DFT results

Compound & Symmetry & Functional & Titanium 3d occupation number per atom & Normalized first moment of the occupied Ti 3d projected density of states about the VBM [eV] & Fluorine 2p occupation number per atom & Normalized first moment of the occupied F 2p projected density of states about the VBM [eV] \\
\hline
CaTiF₆ (calcium hexafluorotitanate) & Fm3̄m, no. 225 & r2SCAN & 1.7 & -2.48 & 5.6 & -1.28 \\